DFT results

monoclinic N8PbSi5 in Pm was studied in HSE06@PBE, where its calculated direct gap E_g,dir equals 2.922 eV. cubic KP2Sb in Fd-3m was studied in LDA, where its cell volume per atom equals 45.3 Å³/atom. rhombohedral InSbSe3 in R3m (using the BiSbSe3 cell parameters) was studied in r2SCAN, where its electronic DOS in a window of about ±0.2 eV centered on the Fermi energy equals 0.394 states/eV per atom. PtS in P42/mmc (-0.75% biaxial strain in the (001) plane) was studied in PBEsol (remark: without LO-TO splitting), where its highest Γ-point phonon frequency equals 477 1/cm. La2CH2 in I-4m2 (at 6 GPa) was studied in PBEsol, where its cell volume per atom equals 21.0 Å³/atom. tetragonal AlCdTe4Tl in I-4 (using the CdAlInTe4 cell parameters) was studied in r2SCAN, where its mean nearest-neighbor separation equals 2.700 angstrom and its average distance from the Tl site to its 4 nearest neighbors equals 2.890 angstrom. Within LDA, rhombohedral AgInOS in R3m is found to have a calculated bandgap of 0.00 eV. orthorhombic Cs2CuNbSe4 in Fddd (under 1 GPa) was studied in PBEsol, where its calculated direct gap E_g,dir equals 2.045 eV.